DFT results

Task: estimate the DFT (r2SCAN) result for orthorhombic SrSi<sub>6</sub>N<sub>8</sub> (Imm2).
Answer: incompressibility 162 GPa

Q: What does DFT (r2SCAN) give for trigonal Sr<sub>2</sub>ZnMnO<sub>2</sub>S<sub>2</sub> (P3m1)?
A: The single-crystal elastic constant C11 is 114 GPa, the single-crystal elastic constant C12 is 52.5 GPa, the single-crystal elastic constant C13 is 48.1 GPa, the single-crystal elastic constant C33 is 90.4 GPa, the single-crystal elastic constant C44 is 35.8 GPa and the single-crystal elastic constant C14 is -0.5 GPa.

Task: estimate the r2SCAN+U shifted to the HSE06 gap result for orthorhombic vanadium(IV) oxide (VO<sub>2</sub>) (Imm2).
Answer: long-wavelength index of refraction 2.96, electronic dielectric constant 8.74, n(589 nm) 4.32, zero-frequency electronic birefringence Δn(0) 0.806, double refraction for 589 nm light 2.524 and E<sub>onset</sub> (direct absorption, α = 1/μm) 1.73 eV
When VO2 (P21/c) is measured, the refractive index is 2.51 (at 630 nm) and the electronic permittivity is 9.7.

Task: estimate the DFT (r2SCAN) result for tetragonal Sr<sub>4</sub>Al<sub>6</sub>MoO<sub>16</sub> (I-4m2).
Answer: average Bader volume per Sr atom 18.4 Å^3, average Bader volume per Al atom 3.5 Å^3, average Bader volume per Mo atom 12.1 Å^3 and average Bader volume per O atom 19.7 Å^3

Task: estimate the DFT (r2SCAN) result for tetragonal Ba<sub>2</sub>Pt<sub>4</sub>Sn<sub>3</sub>Ge (P-4m2).
Answer: volume 23.5 Å³ per atom

Q: What does DFT (r2SCAN) give for Rb3Li2RhF9 (P-3m1)?
A: The magnetization is 0.052 T.

Task: estimate the DFT (r2SCAN) result for CaAu2Sb (Fm-3m).
Answer: Fermi-level density of states 0.48 per eV per atom

Task: estimate the hybrid DFT (HSE06) result for Pb12Ta9O20F29 (I4/m).
Answer: calculated smallest valence-to-conduction band separation at the same k-point 4.59 eV, calculated band gap including spin-orbit coupling 3.95 eV and calculated lowest direct energy gap with spin–orbit effects 4.49 eV